First-principles data

Task: estimate the ωB97M-V/SMD//B3LYP-D4 result for hydrolytic cleavage of the zirconium–oxygen bond of the ZrO$_{2}$ model compound Zr(OH)$_{3}$-OZr(OH)$_{3}$ by H$_{3}$O⁺ in aqueous acid (3 additional explicit water molecules, 1 M etchant, hydrolysis) (remark: this method missed its lab check; includes the metal's uptake of water; the metal may hold too few waters; forms with a further bridge, which can be much lower, were left out).
Answer: reactant complex (RC) electronic energy relative to infinitely separated reactants -166.6 kJ/mol, ΔE$_{elec}$(TS, Zr–O cleavage) vs. separated reactants -115.2 kJ/mol and electronic energy ΔE of the product complex referenced to the free reactants -142.0 kJ/mol

Task: estimate the ωB97M-V/SMD//B3LYP-D4 result for the aqueous etch step in which HF breaks the Si-O bond in borosilicate glass modeled as the cluster SiF$_{3}$-OB(OH)$_{3}$⁻ (with 3 extra explicit water molecules and 1 M etchant, via an associative route) (remark: this method missed its lab check).
Answer: reactant complex (RC) electronic energy relative to infinitely separated reactants -46.4 kJ/mol, E$_{el}$(TS1, Si-F formation) − E$_{el}$(separated reactants) -45.3 kJ/mol, first-intermediate (adduct) electronic energy relative to the free reactants -86.7 kJ/mol, electronic energy of the second transition state (hydrogen transfer) with respect to the isolated reactants -58.9 kJ/mol, relative electronic energy of the second intermediate (adduct, separated reactants set to zero) -72.0 kJ/mol and TS3 electronic energy referenced to the free reactants (Si-O bond-forming step) -62.0 kJ/mol

Task: estimate the ωB97M-V/SMD//B3LYP-D4 result for the aqueous cleavage of the Si-O bond of Si(OH)3-OSi(OH)3 (a cluster model of SiO2) by OH⁻ (3 further explicit waters, etchant at 1 mol/L, associative path) (remark: this method missed its lab check).
Answer: reactant complex (RC) electronic energy relative to infinitely separated reactants -116.5 kJ/mol, ΔE$_{elec}$ of TS1 (Si–O formation, H transfer) vs. separated reactants -71.1 kJ/mol, electronic energy of the adduct intermediate relative to the separated reactants -94.7 kJ/mol, ΔE(TS2, Si–O cleavage) relative to separated reactants -74.5 kJ/mol and electronic energy ΔE of the product complex referenced to the free reactants -105.0 kJ/mol

Q: What does ωB97M-V/SMD//B3LYP-D4 give for hydrolytic cleavage of the tantalum–oxygen bond of the Ta$_{2}$O$_{5}$ model compound TaO(OH)$_{2}$-OTaO(OH)$_{2}$ by H$_{3}$O⁺ in aqueous acid (1 further explicit water, etchant at 1 mol/L, hydrolysis) (remark: this method missed its lab check; includes the metal's uptake of water; the metal may hold too few waters; with so few waters the separated reactants lie too high, so the etchant seems too reactive; forms with a further bridge, which can be much lower, were left out)?
A: The reactant complex (RC) electronic energy relative to infinitely separated reactants is -111.6 kJ/mol, the ΔE$_{elec}$(TS, Ta–O cleavage) vs. separated reactants is -63.1 kJ/mol and the electronic energy ΔE of the product complex referenced to the free reactants is -63.7 kJ/mol.